Calculated properties

β-Si3N4 (0001) surface without adsorbates, surface Si atom (bonded to 3 N, and to C of the adsorbate; 0.2 Å below the adsorbate-free surface's top heavy atom; one of 3 alike) beside reacted AlMe3 (split into Al (on N) and 3 × CH3 (on Si)), adsorbate coverage of 0.67 per nm² / r²SCAN+rVV10 (remark: the surface is metastable, as it has a lower form; other products may be lower) / Si-N bond length (min) 1.73 Å / Si-N bond length (max) 1.79 Å / length of the Si-C bond to the adsorbed species 1.87 Å